Computed values

DFT (r2SCAN) run on cubic calcium difluoride (Fm-3m), (111) face, 12.6 Å film finished: CBM depth below vacuum = 0.89 eV
DFT (PBE) run on rhombohedral SnTiMn₂O₆ (R3), bismuth-on-titanium substitution (Bi_Ti), 1 in 4 finished: unit cell dimension a = 5.350 angstrom, unit-cell parameter c = 14.52 angstrom, mean dopant–neighbour distance over the 6 closest atoms = 2.339 angstrom, change in average atomic volume = 2.844 %